{"compound": "gas-phase ion-pair formation e⁻ + Ru(allyl)Br(CO) → Ru(allyl)(CO)⁺ + Br⁻ + e⁻", "method": "ωB97M-V//ωB97X-D3(BJ)", "remark": "not checked against measurements", "thermochemical onset at 0 K [eV]": 7.03}
{"compound": "amorphous mixed oxide of indium, gallium and zinc in the atomic proportions 2:1:2", "system": "Ga atom (bonded to 4 O at 1.83 to 1.87 Å), defect-free quenched configuration #3", "method": "r2SCAN", "remark": "such values missed their lab check; a learned potential made the glass; the sign means little, as η is near 1", "⁷¹Ga quadrupole coupling C_Q (eQV_zz/h) [MHz]": -9.0, "EFG asymmetry parameter η": 0.93}